Al2Pd (No. 225) was studied in DFT-LDA, where its density of states N(E) averaged over approximately EF ± 0.4 eV equals 0.400 states/eV per atom. Within DFT-LDA, CsSSe2V (No. 2) is found to have a density of states N(E) averaged over approximately EF ± 0.4 eV of 0.352 states/eV per atom, a spin polarisation in the vicinity of the Fermi level of -8.76 % and a maximum local spin moment of 0.410 Bohr magnetons. Within HISS, CoIr3Pt8 (C2/m) is found to have a density of states N(E) averaged over approximately EF ± 0.4 eV of 0.407 states/eV per atom, a spin polarisation in the vicinity of the Fermi level of -13.18 % and a maximum local spin moment of 2.531 Bohr magnetons. Within hybrid DFT (HSE06), C4Si2TiV (No. 6) is found to have a density of states N(E) averaged over approximately EF ± 0.4 eV of 0.260 states/eV per atom, a highest Γ-point phonon frequency of the simulation cell of 800.3 cm^-1 and a mixing energy relative to TiSi3C4 and TiV3C4 in the Pmm2 structure of 94.19 meV per atom. AgN2Ti3 (No. 194) was studied in HISS+SOC (remark: doubtful: the average over energy may be far from the value at the Fermi level itself, and can even change the other way), where its density of states N(E) averaged over approximately EF ± 0.4 eV equals 0.424 states/eV per atom. Within PBEsol+SOC, MgMnPt2 (Pmmm) is found to have a density of states N(E) averaged over approximately EF ± 0.4 eV of 0.386 states/eV per atom, a maximum local spin moment of 3.813 Bohr magnetons and a magnitude of the largest atomic orbital magnetic moment of 0.030 Bohr magnetons. Within LDA (VWN), Ca4PSn (No. 123) is found to have a density of states N(E) averaged over approximately EF ± 0.4 eV of 0.418 states/eV per atom. Within GAM, ScZr2N3 (C2/m) is found to have a density of states N(E) averaged over approximately EF ± 0.4 eV of 0.286 states/eV per atom.